According to HISS+SOC, AgCuAl6 (space group P4/mmm) has a theoretical band gap of 0.0 eV.
According to HSE06 hybrid DFT, CaSnAs2 (space group I-42d) has a theoretical band gap of 1.4 eV.